First-principles data

ordered CdS0.8Se0.2 (R-3m)
functional: vdW-DF
DOS within ~0.2 eV of EF: 0.081 states/eV per atom

(10-11)-oriented Ti4C surface (R-3m), thickness t = 5.1 Å
functional: r2SCAN+D3(BJ)-ATM
DOS within ~0.2 eV of EF: 1.034 states/eV per atom

(10-10)-oriented Ti3In3Al2 surface (P-62m), thickness t = 12.8 Å
functional: DFT (PBEsol)
DOS within ~0.2 eV of EF: 0.746 states/eV per atom

MgLa3Al (Cmcm), (001) surface, 5.4 Å film
functional: HSE06 hybrid DFT
DOS within ~0.2 eV of EF: 0.783 states/eV per atom

(010)-oriented Zr2IrZn surface (P21/m), thickness t = 4.3 Å
functional: optB88-vdW
DOS within ~0.2 eV of EF: 0.913 states/eV per atom

Mg3RhCu2 (P4/mmm)
functional: DFT (PBEsol)
DOS within ~0.2 eV of EF: 0.334 states/eV per atom

Mg2Rh3Ge2 (R-3m)
functional: HSE06 hybrid DFT
DOS within ~0.2 eV of EF: 0.389 states/eV per atom

(001)-oriented ZrCoSi surface (Pnma), thickness t = 14.1 Å
functional: DFT (PBEsol)
DOS within ~0.2 eV of EF: 0.830 states/eV per atom